According to r2SCAN+rVV10, Tl4CeY3Se8 (R-3m) has a mean Bader basin volume (Tl) of 30.8 Å³, a mean Bader basin volume (Ce) of 20.9 Å³, a mean Bader basin volume (Y) of 15.4 Å³ and a mean Bader basin volume (Se) of 34.5 Å³.